Calculations on the (0001) face of Cu₃InO₂ (R-3m) (13.1 Å film) with MACE-MPA-0 (machine-learned potential) yield a surface energy per unit area of 0.06 J m-2. Calculations on the (0001) surface of beta-Sn3N4 (P63/m) (3.4 Å film) with PBEsol yield a surface energy per unit area of 0.90 J m-2. Calculations on the (110) face of CaH₂ (calcium hydride) (Fm-3m) (11.4 Å film) with WC (remark: doubtful: it includes the strain energy of another functional's geometry) yield a surface energy per unit area of 0.63 J m-2. Calculations on the (10-10) face of GePdTi (P-62m) (15.1 Å film) with vdW-DF-cx (remark: doubtful: it includes the strain energy of another functional's geometry) yield a surface energy per unit area of 2.12 J m-2. Calculations on the (11-20) face of ordered Ga₀.₂Al₀.₈P₀.₂Sb₀.₈ (R3m) (8.5 Å film) with PBE (remark: doubtful: it includes the strain energy of another functional's geometry) yield a surface energy per unit area of 0.51 J m-2. With PBEsol, we obtain for the (110) surface of NbAs2 (I4/mmm) (9.6 Å film) a surface energy per unit area of 0.89 J m-2. Calculations on the (11-20) face of ordered Cd₀.₅Zn₀.₅Se₀.₅Te₀.₅ (P3m1) (4.4 Å film) with PBE yield a surface energy per unit area of 0.18 J m-2. Calculations on the (11-20) surface of SnC (P3m1) (7.1 Å film) with PBEsol yield a surface energy per unit area of 0.95 J m-2. Calculations on the (001) surface of cerussite (PbCO3) (Pnma) (8.6 Å film) with PET-MAD-S 1.6 (machine-learned potential) yield a surface energy per unit area of 0.34 J m-2. With PBEsol, we obtain for the (111) face of YB₆ (yttrium hexaboride) (Pm-3m) (7.0 Å film) (remark: doubtful: it includes the strain energy of another functional's geometry) a surface energy per unit area of 1.59 J m-2. With PW91, we obtain for the (010) surface of Ni2GeSi (P21/m) (3.4 Å film) (remark: doubtful: it includes the strain energy of another functional's geometry) a surface energy per unit area of 1.50 J m-2. Calculations on the (11-20) face of ordered In₀.₅Ga₀.₅Te (R-3m) (4.2 Å film) with BLYP (remark: doubtful: it includes the strain energy of another functional's geometry) yield a surface energy per unit area of -0.23 J m-2. Calculations on the (0001) face of C40 tantalum disilicide (8.7 Å film) with PET-OMat-S (machine-learned potential) yield a surface energy per unit area of 1.96 J m-2. Calculations on the (010) face of Pb₄Se₅Sn (R-3m) (8.6 Å film) with SevenNet-l3i5 (machine-learned potential) yield a surface energy per unit area of 0.21 J m-2. Calculations on the (11-20) face of Ba₂N (dibarium nitride) (R-3m) (3.9 Å film) with r²SCAN yield a surface energy per unit area of 0.21 J m-2. Calculations on the (11-20) surface of CdZnS2 (R3m) (8.0 Å film) with WC yield a surface energy per unit area of 0.48 J m-2. With PBEsol, we obtain for the (110) face of half-Heusler PdSbSc (4.4 Å film) a surface energy per unit area of 1.32 J m-2. With PBEsol, we obtain for the (100) surface of LaZnSbO (P4/nmm) (8.4 Å film) a surface energy per unit area of 0.75 J m-2. Calculations on the (100) face of B₂Fe₂Y (I4/mmm) (5.4 Å film) with vdW-DF-cx (remark: doubtful: it includes the strain energy of another functional's geometry) yield a surface energy per unit area of 3.07 J m-2. With PBE, we obtain for the (110) face of MoSi2-type AlCr₂ (8.4 Å film) (remark: doubtful) a surface energy per unit area of 2.30 J m-2. Calculations on the (001) face of Cu₂Zn (Cmcm) (7.4 Å film) with revPBE+D3(BJ) (remark: doubtful: it includes the strain energy of another functional's geometry) yield a surface energy per unit area of 2.57 J m-2. Calculations on the (11-20) face of CoLa₂Ni (R3m) (6.0 Å film) with PBEsol (remark: doubtful: it includes the strain energy of another functional's geometry) yield a surface energy per unit area of 1.38 J m-2. Calculations on the (110) surface of anatase TiO2 (I41/amd) (5.3 Å film) with LDA yield a surface energy per unit area of 1.34 J m-2. In experiments on TiO2 (anatase, I41/amd), the mean surface energy is 0.7 J/m². With PBEsol, we obtain for the (110) face of ordered Zr₀.₅Ti₀.₅Si₂ (F222) (4.3 Å film) a surface energy per unit area of 2.01 J m-2. Calculations on the (110) face of B2 cobalt aluminide (8.1 Å film) with PBEsol (remark: doubtful: it includes the strain energy of another functional's geometry) yield a surface energy per unit area of 2.46 J m-2. Calculations on the (001) face of layered perovskite O₄Sr₂V (12.8 Å film) with PBEsol (remark: doubtful: it includes the strain energy of another functional's geometry) yield a surface energy per unit area of 0.69 J m-2. With PET-OMat-S (machine-learned potential), we obtain for the (100) surface of FeB-type HfSi (Pnma) (10.3 Å film) a surface energy per unit area of 2.30 J m-2. With PET-MAD-S 1.6 (machine-learned potential), we obtain for the (110) face of rock-salt barium telluride (Fm-3m) (5.0 Å film) a surface energy per unit area of 0.49 J m-2. Calculations on the (111) surface of L12 Fe3Pt (Pm-3m) (6.5 Å film) with vdW-DF-cx (remark: doubtful: it includes the strain energy of another functional's geometry) yield a surface energy per unit area of 2.66 J m-2. Calculations on the (11-20) face of WC-type molybdenum phosphide (6.4 Å film) with PET-OMAD-S (machine-learned potential) yield a surface energy per unit area of 2.53 J m-2. Calculations on the (11-20) face of CoFe (P-6m2) (6.2 Å film) with PBE yield a surface energy per unit area of 2.06 J m-2. Calculations on the (101) face of tetragonal platinum(II) sulfide (9.0 Å film) with SevenNet-l3i5 (machine-learned potential) yield a surface energy per unit area of 0.65 J m-2.